DFT results

When Cs2MnInCrAsF6 (P21) is calculated with r2SCANh, the theoretical electronic band gap is 2.15 eV.
When Y$_{2}$Mg$_{3}$C$_{3}$ (P2$_{1}$/m) (non-spin-polarized) is calculated with r2SCAN meta-GGA, the mean atomic volume is 18.3 A^3/atom.
When the (011) face of C$_{26}$H$_{26}$O$_{2}$N$_{10}$S$_{14}$ (P-1) is calculated with r2SCAN+D4, the surface energy σ is 0.11 J/m^2.
We ran r2SCAN+rVV10 on Ni$_{2}$CuC$_{2}$ (R-3m) and found that its formation energy per atom is 0.14 eV atom⁻¹.
We ran r2SCANh on NaCaAlIrO$_{6}$ (P4/n) and found that its highest magnetic moment on any atom is 1.08 Bohr magnetons, its μ_0M_s is 0.00 T and its lowest energy among non-FM spin configurations, referenced to FM is -93 meV per magnetic atom.
We ran r2SCAN meta-GGA on Ca$_{2}$TiVN$_{4}$ (P2$_{1}$/m) and found that its formation energy per atom is -1.48 eV atom⁻¹.
When FeIr4Al3 (P4/mmm) is calculated with r2SCAN meta-GGA, the total magnetic moment per atom is 0.54 μ_B/atom.
We ran r2SCAN+rVV10 on TaFe$_{2}$As$_{3}$ (C2/m) and found that its formation energy per atom is -0.19 eV atom⁻¹.